At the DFT (r2SCAN) level, the PbCdSeTe(11-20) surface (space group R3m, #160) (8.5 Å film) shows a computed band-gap energy of 1.33 eV.
At the PET-OMat-S (machine-learned potential) level, Si3GeSn2 (space group Imm2) shows a bulk modulus B0 of 58 GPa.
At the DFT-LDA level, Zr_Hf in HfTaNbC3 (space group P-3m1, #164) (1 in 6) (remark: doubtful: it includes the strain energy of another functional's geometry) shows an energy of substitution of 0.16 eV.
At the DFT (r2SCAN) level, In_Ti^{0} in Ti2InN (space group P6_3/mmc, #194) (32-atom cell) shows an electronic density of states near the Fermi level (within about 0.4 eV) of 0.486 states/eV per atom.
According to PET-MAD-S 1.6+D3(BJ) (machine-learned potential), Y2In2Ga3AlN8 (space group Pm) has an atomic volume of 13.8 Å3/atom.
According to DFT (PBEsol), a (010)-oriented surface of alumotantite (aluminum orthotantalate) (11.3 Å film) has a surface energy σ of 1.33 J/m².
At the DFT (PBE) level, the PdNiSi2(010) surface (space group P2_1/m, #11) (3.4 Å film) shows a mean nearest-neighbour (NN) spacing of 2.226 Å, a height difference between the highest and lowest nuclei in the film of 1.519 Å and a shortest interatomic contact of 2.184 Å.
At the DFT-LDA level, v_S^{0} in WMoS2Se2 (space group P-6m2, #187) (24-atom cell, from the pure elements) (remark: doubtful: it includes the strain energy of another functional's geometry) shows a defect formation energy of 3.85 eV.
According to DFT (PBEsol), NbNO (space group I4_1md, #109) has an a of 3.908 Å, a unit cell dimension c of 10.21 Å, a mass per unit volume of 5.237 g/cm3, a mean nearest-neighbour (NN) spacing of 1.934 Å and a shortest interatomic contact of 1.921 Å.
According to HSE06@PBE, the Ga3PAs2(10-10) surface (space group P6_3mc, #186) (3.4 Å film) has a computed band-gap energy of 2.62 eV.
According to rSCAN, the In2AsSb(11-20) surface (space group P3m1, #156) (8.9 Å film) (remark: doubtful: it includes the strain energy of another functional's geometry) has a surface energy σ of 0.39 J/m².
At the DFT (r2SCAN) level, MgHg2N2 (space group P-3m1, #164) shows an a of 3.394 Å and a unit cell dimension c of 7.125 Å.
At the DFT (r2SCAN) level, the rock salt zirconium(III) nitride(001) surface (space group Fm-3m, #225) (9.1 Å film) shows an E_vac − EF of 1.95 eV. In the lab, ZrN (Fm-3m) shows a work function of 3.9 eV.
According to DFT (PBE), a (11-20)-oriented surface of distrontium nitride (Sr2N) (space group R-3m, #166) (5.7 Å film) has an electronic density of states near the Fermi level (within about 0.2 eV) of 0.630 states/eV per atom.
According to DFT (PBE), the HfZrSiGe(100) surface (space group Pmn2_1, #31) (3.8 Å film) has an E_vac − EF of 3.99 eV.
At the DFT (PBE) level, the ReSTe(001) surface (space group F-43m, #216) (5.0 Å film) shows an E_vac − EF of 4.70 eV.
According to MACE-MPA-0 (machine-learned potential), Ni_Al (next to 10 Al and 3 Co) in Co2Al5 (space group P6_3/mmc, #194) (1 in 20) has an energy of substitution of 0.26 eV.
According to DFT-LDA, a two-dimensional crystal of beta-gallium monoselenide (space group P6_3/mmc, #194) (2 layers) has a conduction band minimum below the vacuum level of 3.97 eV. In the lab, GaSe (phase not stated) shows an electron affinity of 3.35 eV.
At the PET-OMAD-S (machine-learned potential) level, CsSnICl2 (space group P4/mmm, #123) shows a GH of 8.80 GPa, a VRH-averaged elastic modulus E of 23.30 GPa, a maximum phonon frequency at Γ (simulation cell) of 87.94 cm⁻¹, a ν_VRH of 0.324, a vL (polycrystal) of 2.909 km s⁻¹ and a polycrystalline transverse sound velocity of 1.485 km s⁻¹.
At the DFT (PBE) level, the NaCaLaI6(11-20) surface (space group P312, #149) (4.0 Å film) shows a surface energy σ of 0.16 J/m².
According to DFT (PBE), a two-dimensional crystal of InGa2Al3Te6 has an a of 7.210 Å and a geometric thickness (center to center of the outermost atoms) of 5.146 Å.
At the revPBE+D3(BJ) level, AgBiO2 (space group R-3m, #166) (remark: doubtful) shows a hole eff. mass (directional harmonic avg.) of 1.578 m0.
According to DFT (PBE), Zn_Ag (next to 3 Br and 3 Cl) in Ag3ClBr2 (space group P-3m1, #164) (1 in 12) has an energy of substitution of 0.30 eV.
According to revPBE, the NiSiAs(110) surface (space group F-43m, #216) (9.9 Å film) has an electronic density of states near the Fermi level (within about 0.2 eV) of 0.443 states/eV per atom.